First-principles data

bare m-ZrO₂(-111) surface, surface Zr atom (bonded to 6 O, and to O of the adsorbate; 0.8 Å below the adsorbate-free surface's top heavy atom) beside adsorbed atomic O, coverage 0.75 × 10¹⁴ cm⁻²
functional: HSE06 ΔSCF on r2SCAN+rVV10 geometries
remark: its lab check passed, but had no case like this; less sure for a transition metal in a compound
Zr 3d5/2 chemical shift referenced to the substrate's own Zr 3d5/2 line: -0.10 eV